Calculated properties

compound & system & theory & remark & thermodynamic threshold (T = 0 K) [eV] \\
\hline
the gas-phase dissociative electron attachment e⁻ + Te(iPr)Cl → TeCl⁻ + iPr & - & CCSD(T)//ωB97X-D3(BJ) & not checked against measurements & -0.19 \\
gas-phase dissociative ionization e⁻ + TeCl(OiPr) → TeCl⁺ + OiPr + 2 e⁻ & - & ωB97M-V//ωB97X-D3(BJ) & not checked against measurements & 11.13 \\
appearance of Cl⁺ from gaseous ZrOCl2 under electron impact (co-products: ZrOCl + 2 e⁻) & - & CCSD(T)//ωB97X-D3(BJ) & not checked against measurements & 17.97 \\
gas-phase ion-pair formation e⁻ + IrCp(chd) → IrCp⁻ + chd⁺ + e⁻ & chd: 1,3-cyclohexadiene & PBE0-D3(BJ)//ωB97X-D3(BJ) & not checked against measurements & 11.60 \\
the gas-phase dissociative electron attachment e⁻ + c-C6H12 → C6H11⁻ (SMILES [CH]1CCCCC1) + H & parent molecule: cyclohexane & r2SCAN-D4//ωB97X-D3(BJ) & not checked against measurements & 4.07 \\
dissociative ionization of gas-phase NbFCl2 by electron impact to give NbCl2⁺ + F + 2e⁻ & - & r2SCAN-D4//ωB97X-D3(BJ) & not checked against measurements & 13.89 \\
the gas-phase dissociative electron attachment e⁻ + HfCpMe → HfCp + CH3⁻ & - & CCSD(T)//ωB97X-D3(BJ) & not checked against measurements; spin-contaminated & 2.89 \\
gas-phase ion-pair formation e⁻ + InBr3(SMe2) → InBr2(SMe2)⁺ + Br⁻ + e⁻ & - & r2SCAN-D4//ωB97X-D3(BJ) & not checked against measurements & 6.77 \\
gas-phase dissociative ionization e⁻ + WF5(OiPr) → WF4(OiPr) + F⁺ + 2 e⁻ & - & B2GP-PLYP-D3(BJ)//ωB97X-D3(BJ) & not checked against measurements & 22.41 \\
dissociative attachment of a free electron to an isolated CoS molecule to form Co⁻ and S & - & r2SCAN-D4//ωB97X-D3(BJ) & not checked against measurements & 3.04 \\
the gas-phase dissociative electron attachment e⁻ + InH2(NEtMe) → InH(NEtMe) + H⁻ & - & CCSD(T)//ωB97X-D3(BJ) & not checked against measurements & 2.33 \\
the gas-phase dissociative ionization e⁻ + ZrMeCl3 → ZrMeCl2⁺ + Cl + 2 e⁻ & - & r2SCAN-D4//ωB97X-D3(BJ) & not checked against measurements & 12.37 \\